Calculated properties

Compound & Symmetry & Method & Atomic volume [Å³/atom] \\
\hline
PtRhF8 & C2 & r2SCAN & 13 \\